Computed values

Cd5S2Te4Zn [Cm], under biaxial strain of +1.5% in the (001) plane | BEEF-vdW | calculated smallest direct gap: 0.551 eV
Ge5O12Si [Cm], under an applied pressure of 6 GPa | r²SCAN | calculated smallest direct gap: 4.456 eV
AuCl3 (gold trichloride) [P21/c], under +4.5% shear between [001] and [010] | M08-HX | calculated smallest direct gap: 5.227 eV | median energy of the optical transitions: 11.22 eV
zinc cadmium oxide (Zn2CdO3) [Cmc21] | LDA | calculated smallest direct gap: 0.222 eV
strontium lead selenide (Sr5PbSe6) [P-31m], constrained to the Sr5PbTe6 lattice | r²SCAN0 | calculated smallest direct gap: 3.924 eV
vacancy-ordered double perovskite Br6Rb2Se [Fm-3m] | TASK | calculated smallest direct gap: 2.853 eV
post-perovskite magnesium metasilicate, under uniaxial strain of -1.2% in the [100] direction | HSE06 | calculated smallest direct gap: 7.211 eV | energy relative to the unstrained cell: 2.422 meV/atom | uniaxial stress, positive in tension: -7.737 GPa [measured: unstrained MgSiO3 (enstatite, Pbca): band gap 8.8 eV (300 K, normal-incidence specular reflectance)]
C3H9ClSi [P21/m] | BLYP+D3 | calculated smallest direct gap: 6.061 eV
rubidium strontium cadmium antimonide (Rb2SrCdSb2) [P-4m2] | PBEsol | calculated smallest direct gap: 0.654 eV
Cs2YScS4 [P-3m1] | DD-PBE0 | calculated smallest direct gap: 3.806 eV
CH3N3O2Se [P-1] | DSH | calculated smallest direct gap: 7.283 eV
ordered Sn1.5SiGe0.5N4 [Cm] | DD-RSH-CAM | calculated smallest direct gap: 2.723 eV
zircon-type ZrSiO4 | r²SCAN | calculated smallest direct gap: 5.460 eV
Be2AsN3 [Cmc21], on the lattice of Be2PN3 | DD-RSH-CAM | calculated smallest direct gap: 6.310 eV
BeHgGe2P4 [I-4] | HSE06 | calculated smallest direct gap: 1.894 eV
BrCaO6Rh [P312] | MS2 | calculated smallest direct gap: 1.177 eV
Pt2S3Se3Ti [P3m1], under biaxial strain of +0.8% in the (0001) plane | HSEsol | calculated smallest direct gap: 0.915 eV
BaH4O4P2 [Ccce], under uniaxial strain of -0.5% in the [001] direction | evGW0@r²SCAN | calculated smallest direct gap: 8.213 eV
sodium mercury aluminum sulfide (NaHg2AlS4) [I-42m] | LDA | calculated smallest direct gap: 0.994 eV
chalcopyrite AgGaS2 [I-42d], -0.8% biaxial strain in the (100) plane | evGW0@r²SCAN | calculated smallest direct gap: 2.428 eV [measured: unstrained AgGaS2 (chalcopyrite, I-42d): band gap 2.63 eV (direct)]
ordered Mg0.5Zn0.375Cd0.125Se [C2], under uniaxial strain of +3% in the [001] direction | HSE06 | calculated smallest direct gap: 2.740 eV | hole mass (harmonic mean over directions): 0.434 m_e | energy relative to the unstrained cell: 3.975 meV/atom | uniaxial stress, positive in tension: 1.623 GPa
FeSbSe [P21/c] | OFR2 | calculated smallest direct gap: 0.666 eV
C14H16Ag2N6O8 [P-1], under an applied pressure of 4 GPa | evGW@r²SCAN | calculated smallest direct gap: 5.554 eV
rubidium lanthanum bismuth sulfide (Rb2LaBiS4) [P2/m], under an applied pressure of 2 GPa | sX-LDA | calculated smallest direct gap: 2.574 eV